Computed values

r2SCAN meta-GGA run on BSe (R-3m) finished: energy of the next band above the CBM at the same k-point, relative to the CBM = 1.03 eV, smallest energy separation to the next band among states near the valence band maximum = 0.76 eV, hole effective mass in the lightest direction = 0.29 m₀, largest principal effective mass of holes = 1.82 m₀, energy separation between the VBM and the opposite-spin valence band edge = 0.00 eV, energy separation between the highest and second-highest valence bands at the VBM k-point = 0.84 eV
r2SCAN+rVV10 run on LiLuS2 (R-3m) finished: energy of the next band above the CBM at the same k-point, relative to the CBM = 3.26 eV, smallest energy separation to the next band among states near the valence band maximum = 0.00 eV, hole effective mass in the lightest direction = 0.41 m₀, largest principal effective mass of holes = 2.13 m₀, energy separation between the VBM and the opposite-spin valence band edge = 0.00 eV, energy separation between the highest and second-highest valence bands at the VBM k-point = 0.15 eV
r2SCAN meta-GGA run on barium zincate (BaZnO2) (P3121, No. 152) finished: energy of the next band above the CBM at the same k-point, relative to the CBM = 1.61 eV, smallest energy separation to the next band among states near the valence band maximum = 0.00 eV, hole effective mass in the lightest direction = 3.95 m₀, largest principal effective mass of holes = 4.51 m₀, energy separation between the VBM and the opposite-spin valence band edge = 0.00 eV, energy separation between the highest and second-highest valence bands at the VBM k-point = 0.08 eV
r2SCAN meta-GGA run on CuHg2AlS4 (I-4, No. 82) finished: energy of the next band above the CBM at the same k-point, relative to the CBM = 1.76 eV, smallest energy separation to the next band among states near the valence band maximum = 0.00 eV, hole effective mass in the lightest direction = 1.14 m₀, largest principal effective mass of holes = 1.25 m₀, energy separation between the VBM and the opposite-spin valence band edge = 0.00 eV, energy separation between the highest and second-highest valence bands at the VBM k-point = 0.00 eV
r2SCAN+rVV10 run on Na2AgSb (Cmcm, No. 63) finished: energy of the next band above the CBM at the same k-point, relative to the CBM = 0.06 eV, smallest energy separation to the next band among states near the valence band maximum = 0.22 eV, hole effective mass in the lightest direction = 0.39 m₀, largest principal effective mass of holes = 1.33 m₀, energy separation between the VBM and the opposite-spin valence band edge = 0.00 eV, energy separation between the highest and second-highest valence bands at the VBM k-point = 0.61 eV
r2SCAN+rVV10 run on AgBiW2O8 (C2/m) finished: energy of the next band above the CBM at the same k-point, relative to the CBM = 0.17 eV, smallest energy separation to the next band among states near the valence band maximum = 0.02 eV, hole effective mass in the lightest direction = 2.95 m₀, largest principal effective mass of holes = 7.25 m₀, energy separation between the VBM and the opposite-spin valence band edge = 0.00 eV, energy separation between the highest and second-highest valence bands at the VBM k-point = 0.26 eV
r2SCAN+rVV10 run on HgAs2O6 (P-31m, No. 162) finished: energy of the next band above the CBM at the same k-point, relative to the CBM = 3.97 eV, smallest energy separation to the next band among states near the valence band maximum = 0.00 eV, hole effective mass in the lightest direction = 0.73 m₀, largest principal effective mass of holes = 1.30 m₀, energy separation between the VBM and the opposite-spin valence band edge = 0.00 eV, energy separation between the highest and second-highest valence bands at the VBM k-point = 0.00 eV
r2SCAN meta-GGA run on TlScS2 (R-3m) finished: energy of the next band above the CBM at the same k-point, relative to the CBM = 0.39 eV, smallest energy separation to the next band among states near the valence band maximum = 0.90 eV, hole effective mass in the lightest direction = 0.17 m₀, largest principal effective mass of holes = 0.80 m₀, energy separation between the VBM and the opposite-spin valence band edge = 0.00 eV, energy separation between the highest and second-highest valence bands at the VBM k-point = 0.99 eV